First-principles data

Ta (Im-3m), yttrium substitutional (Y(Ta)); optB86b-vdW on r2SCAN geometries (remark: not checked against measurements; may not be converged with the cell's size); solution energy of Y relative to bulk Y: 1.86 eV
an O vacancy in amorphous InGaZnO4 (cooled at 270 K/ps); HISS (remark: a learned potential made the glass; not checked against measurements); SD over sites of the lowest one-hop vacancy diffusion barrier, charge state +2: 0.29 eV
Ge-O bond breaking by HF2⁻(aq) in SiGe modeled as a Ge(SiH3)3-OH cluster, with 3 extra explicit water molecules and 1 M etchant, via an associative route; ωB97M-V/SMD//B3LYP-D4 (remark: this method missed its lab check; no saddle was found, so a constrained structure stands in for it); G_rel(TS2) at 25 °C (Ge–O bond rupture, isolated reactants = 0): 29.0 kJ mol⁻¹
F-covered monoclinic ZrO2(-111), 18.0 F atoms/nm², reaction Zr* + 4 F* + 3 H2(g) → Zr vacancy + ZrH3F(g) + 3 HF(g) at a top Zr atom (originally bonded to 6 F; already out on the surface, 6.4 Å from its lattice site), with surface reconstruction, 1.33 nm² surface cell; RPBE//r2SCAN+rVV10 (remark: r2SCAN+rVV10 missed its lab check on which materials etch; the surface has many rebuilt forms, and lower ones may exist; the surface is metastable, as it has a lower form); ΔE_rxn per atom removed (overall reaction): 7.58 eV